Task: estimate the r2SCAN result for an O atom (bonded to 1 In and 2 Ga; 3.62 Å from the defect) at an O vacancy holding one H (charge -1; as H on metal; the missing O was bonded to 3 In and 1 Zn; nearest metals Zn at 1.6 Å, In at 2.0 Å, In at 2.3 Å, In at 2.5 Å and Ga at 3.6 Å) in InGaZnO₄ in the amorphous state (remark: such values missed their lab check; a learned potential made the glass; metals trap two of the electrons, and in HSE06 such forms are almost never as stable as charge +1).
Answer: ¹⁷O C_Q 5.68 MHz and ηQ 0.52